Computed values

According to hybrid DFT (HSE06), Ni4Zn (110) (space group I4/m) (slab thickness = 11.7 Å) (remark: doubtful: the cells may be in different spin or electronic states, so their differences needn't come from the stated change) has a net magnetization of 0.6 μB per atom.